DFT results

Calculations on BeAl2O4 (Fd-3m) with DD-RSH-CAM yield a computed band-gap energy of 10.71 eV. In experiments on BeAl2O4 (Pnma), the band gap is 9.0 eV (approximate value).
With r2SCAN, we obtain for Dy2Ru2GaSi3 (P21/m) a ΔHf of -0.88 eV/atom.
With r2SCAN, we obtain for Pb2ZnTeF4 (Pmn21) a cell volume per atom of 20.4 A^3/atom.
Calculations on La15Pt44B16 (P4) with r2SCAN yield an incompressibility of 167 GPa.